{"compound": "elemental silicon (Si)", "system": "N at an interstitial site, 1×10²⁰ cm⁻³ of defects in the +1 charge state, neglecting phonon-carrier scattering", "method": "PBEsol (partly with r2SCAN force constants) + T-matrix and Boltzmann transport", "remark": "the same calculation in r2SCAN missed its lab check on dopants that give free carriers; from a small supercell, whose images affect the defect strongly; rough, as an atom is too loosely held to be harmonic", "average phonon-defect scattering rate at 1 THz due to force-constant changes only [ns⁻¹]": 1.1, "average phonon-defect scattering rate at 1.5 THz due to force-constant changes only [ns⁻¹]": 18, "average phonon-defect scattering rate at 2 THz due to force-constant changes only [ns⁻¹]": 240, "average phonon-defect scattering rate at 3 THz due to force-constant changes only [ns⁻¹]": 83, "average phonon-defect scattering rate at 4 THz due to force-constant changes only [ns⁻¹]": 92, "average phonon-defect scattering rate at 6 THz due to force-constant changes only [ns⁻¹]": 97}
{"compound": "NH2 on bare alpha-Al2O3(0001)", "system": "non-dissociative adsorption, θ = 0.73 nm⁻²", "method": "r2SCAN+rVV10", "surface preparation energy (distortion to the adsorption geometry) [eV]": 0.39, "deformation energy of the adsorbate [eV]": 0.03, "interaction energy (E_int) of the distorted fragments, adsorbate and surface [eV]": -2.14, "ΔEc,nl on adsorption (nonlocal dispersion term) [eV]": -0.11, "change in zero-point energy upon adsorption [eV]": 0.15, "ω_max of the adsorbate (harmonic) [cm⁻¹]": 3587}
{"compound": "low quartz (silicon(IV) oxide)", "system": "Be substitutional on Si", "method": "DD-RSH-CAM", "300 K emission peak width (FWHM) for capture of a CBM electron by the -1 charge state [eV]": 1.02}
{"compound": "amorphous In-Ga oxide (In:Ga = 1:5)", "system": "O atom (bonded to 1 In and 2 Ga; 3.16 Å from the defect) at interstitial H (charge +1; as a hydroxyl; nearest metals In at 2.4 Å, Ga at 2.5 Å, In at 2.6 Å, Ga at 3.0 Å and Ga at 3.4 Å)", "method": "r2SCAN meta-GGA", "remark": "not checked against measurements; a learned potential made the glass; without the cell's charged background, about 0.2 eV higher per unit of positive charge; with the core hole its sign may differ", "ΔEB(O 1s, initial state) with respect to the pristine-film O average [eV]": 0.14, "initial-state oxygen 1s core-electron binding energy minus that of the same atom without the defect [eV]": -0.10}